crystal, space group, case, theory, remark, result
intermediate in the aqueous cleavage of the Si-C bond of Si(OH)3-CH3 (a cluster model of a low-k organosilicate) by HF with H3O⁺, -, "3 further explicit waters, etchant at 1 mol/L, its parts already together, associative path; at this point: adduct", B3LYP-D4/C-PCM, -, Si-C distance (bond to the leaving group) 1.861 Å; Si-F distance (new bond) 1.707 Å; angle between the new bond and the bond to the leaving group 97 degrees
"W (110), bare", -, "reaction Mo(NMe2)4 → Mo(NMe2)3* + NMe2* (Mo(NMe2)4 = tetrakis(dimethylamido)molybdenum), 1.13 nm² cell, gas at 10 Pa", transition-state theory on rev-vdW-DF2//r2SCAN+rVV10, "this method missed its lab check on sticking probabilities; a higher saddle may lie on the way; a lower, reacted state exists; other bonds change too; the adsorbed molecule has a nearly broken bond", Arrhenius activation energy of the reaction from the adsorbed state (250 °C) 0.05 eV; log10 of the rate constant of the reaction from the adsorbed state in s⁻¹ (250 °C) 12.5
gaseous SiClBrI, -, name: bromochloroiodosilyl radical, ωB97X-D3(BJ), -, Hirshfeld spin population on the Br atom 0.12; Hirshfeld spin population on the I atom 0.17
tetragonal GeSi3, P-4m2, "Co at the Si position, an ordered alloy, on the 1c site with 4 Si neighbours at a mean 2.36 Å, with the pure elements as reservoirs", hybrid DFT (HSE06), a hybrid suits this metal reservoir poorly; not checked against measurements, formation energy with Fermi level in mid gap 2.08 eV; most stable charge with Fermi level in mid gap 0.00 e; formation energy with Fermi level at valence band top (charge +1) 2.02 eV; formation energy with Fermi level at valence band top (charge 0) 2.08 eV; formation energy with Fermi level at valence band top (charge -1) 2.55 eV; formation energy with Fermi level at valence band top (charge -2) 3.27 eV
cyclo[C(CHCH)CHCHCHCH]* + * → cyclo[C(CHCH)CCHCHCH]* + H* over Ir(211), -, -, rev-vdW-DF2, this method missed its lab check, activation barrier from the adsorbed reactant 0.80 eV
[001] symmetric tilt grain boundary Σ17(530) of fcc silver, -, -, DFT (r2SCAN), this method missed its lab check, grain boundary energy 0.537 J/m²; excess volume per area 0.31 Å
adsorbed Lu atom on the Lu termination of C15 Al2Lu(100), -, "ideal cut, lowest-energy termination", RPBE, the same calculation in r2SCAN missed its lab check on pure metals' adatoms; its lowest form is Lu on Al's site plus Al adatom; this ideal face wouldn't be stable in equilibrium, "migration barrier (along the slower of two perpendicular surface axes) 1.20 eV; activation energy of diffusion, formation plus migration (along the slower of two perpendicular surface axes, stoichiometric crystal at 300 °C) 1.63 eV; migration barrier counted from the lowest metastable state on its path (along the slower of two perpendicular surface axes) 0.70 eV; migration barrier (along the faster of two perpendicular surface axes) 0.89 eV; activation energy of diffusion, formation plus migration (along the faster of two perpendicular surface axes, stoichiometric crystal at 300 °C) 1.32 eV; migration barrier counted from the lowest metastable state on its path (along the faster of two perpendicular surface axes) 0.39 eV"
isolated neutral B–V atom pair, -, "lowest electronic state found, the interaction energy over the bare nuclei's repulsion", scalar-relativistic r2SCAN, not checked against measurements; r2SCAN's free V atom has a configuration that isn't the lowest in CCSD(T), screening function (1.2 Å apart) 0.00355; screening function (1.3 Å apart) 0.00164; screening function (1.4 Å apart) 0.000268; screening function (1.5 Å apart) -0.000668; screening function (1.6 Å apart) -0.00125
"fully strained Si0.5Ge0.5(001)-(2×1) on the Si lattice, Cl-covered, in-plane strain −2.0%", -, "reaction GeH4(g) + Cl* → H* + GeH3Cl(g) (exchange with a surface group; the two bonds swap partners) at a surface Si atom, 2.36 nm² cell", ωB97M-V//r2SCAN+rVV10, not checked against measurements; one random arrangement of the alloy, "activation barrier (from the adsorbed state) 1.58 eV; transition-state energy (relative to the separated reactants) 1.44 eV; reverse barrier (from the adsorbed products) 1.42 eV; overall barrier (largest rise from any state to a later one, desorption included) 1.58 eV"
"indium zinc oxide (amorphous, 1 In per 1 Zn)", -, "O atom (neighbours Zn at 1.92 Å (which has 4 O), Zn at 2.02 Å (4 O), Zn at 2.07 Å (4 O), In at 2.16 Å (5 O)), defect-free, quenched sample 1, 1 eV broadening, energy scale calibrated to ZnO's measured peak", r2SCAN with a full core hole, such values missed their lab check; a learned potential made the glass, onset of the O K-edge absorption (where the cross-section reaches 0.25 Mb) 532.11 eV; centroid of the O K-edge absorption (over 528 to 548 eV) 538.26 eV; peak energy of the O K-edge absorption (1st of 2 peaks) 535.1 eV; peak energy of the O K-edge absorption (2nd of 2 peaks) 539.1 eV
adsorbed RhCl(CO)2 on Rh(111) with preadsorbed NH at 4.0 per nm², -, 1.01 nm² cell, optB88-vdW//rev-vdW-DF2, the same calculation in rev-vdW-DF2 missed its lab check on clean surfaces, adsorption energy (negative if bound) -3.43 eV; change in adsorption energy from the clean surface (positive if weaker) 0.10 eV
bixbyite In2O3, Ia-3, "complex formed by F at the O position and a missing O atom, charge +1, atom: In with 4 O at 2.12 to 2.28 Å and 1 F at 2.52 Å, 1.9 Å from the defect", DFT (r2SCAN), -, Bader charge of In (ground state) 1.35 e; change in the Bader charge of In (from the perfect crystal) -0.58 e